Computed values

InGaZnO4 (amorphous, low density, 5.24 g/cm³), In atom (bonded to 5 O; 2.44 Å from the defect) at an O vacancy holding one H (charge +1; as H on metal; the missing O was bonded to 2 In and 1 Ga; nearest metals Ga at 1.8 Å, In at 2.3 Å, In at 2.4 Å, Ga at 3.3 Å and In at 3.4 Å) by r²SCAN (remark: such values missed their lab check, which had only other elements; a learned potential made the glass) -> C_Q(¹¹⁵In) 286 MHz, electric-field-gradient (EFG) asymmetry η 0.31
amorphous In-Ga-Zn oxide (In:Ga:Zn = 3:1:2), In atom (bonded to 5 O at 2.08 to 2.22 Å), defect-free, quenched sample 7 by HSE06 on r²SCAN geometries (remark: such values missed their lab check, which had only other elements; a learned potential made the glass) -> C_Q(¹¹⁵In) 125 MHz
In2O3 in the amorphous state, In atom (bonded to 6 O at 2.11 to 2.52 Å), defect-free, quenched sample 4 by HSE06 on r²SCAN geometries (remark: such values missed their lab check, which had only other elements; a learned potential made the glass) -> C_Q(¹¹⁵In) -197 MHz
amorphous In-Ga-Zn oxide (In:Ga:Zn = 2:1:2), In atom (bonded to 5 O; 3.14 Å from the defect) at an O vacancy (charge +2; the missing O was bonded to 1 In and 3 Zn; nearest metals Zn at 1.8 Å, Zn at 2.7 Å, In at 3.1 Å, Zn at 3.5 Å and Ga at 3.6 Å) by HSE06 on r²SCAN geometries (remark: such values missed their lab check, which had only other elements; a learned potential made the glass; includes a lasting rearrangement of the glass) -> C_Q(¹¹⁵In) -394 MHz
amorphous indium gallium zinc oxide with an atomic ratio of In:Ga:Zn = 2:1:1, In atom (bonded to 5 O at 2.11 to 2.19 Å), defect-free, quenched sample 3 by HSE06 on r²SCAN geometries (remark: such values missed their lab check, which had only other elements; a learned potential made the glass) -> C_Q(¹¹⁵In) 273 MHz
amorphous indium gallium zinc oxide with an atomic ratio of In:Ga:Zn = 1:3:2, In atom (bonded to 4 O; 3.08 Å from the defect) at interstitial H (charge +1; as a hydroxyl; nearest metals Zn at 2.4 Å, Ga at 2.4 Å, In at 2.7 Å, Zn at 3.1 Å and In at 3.1 Å) by LAK on r²SCAN geometries (remark: such values missed their lab check, which had only other elements; a learned potential made the glass) -> C_Q(¹¹⁵In) -207 MHz
amorphous indium gallium zinc oxide with an atomic ratio of In:Ga:Zn = 4:2:3, In atom (bonded to 5 O at 2.06 to 2.28 Å), defect-free, quenched sample 3 by r²SCAN (remark: such values missed their lab check, which had only other elements; a learned potential made the glass) -> C_Q(¹¹⁵In) 321 MHz, electric-field-gradient (EFG) asymmetry η 0.83
amorphous indium-zinc oxide (5:1 In:Zn), In atom (bonded to 5 O; to 6 O without the defect; 2.75 Å from the defect) at interstitial H (charge +1; as a hydroxyl; nearest metals Zn at 2.2 Å, In at 2.5 Å, In at 2.5 Å, Zn at 2.7 Å and In at 2.8 Å) by r²SCAN (remark: such values missed their lab check, which had only other elements; a learned potential made the glass) -> C_Q(¹¹⁵In) 253 MHz, electric-field-gradient (EFG) asymmetry η 0.49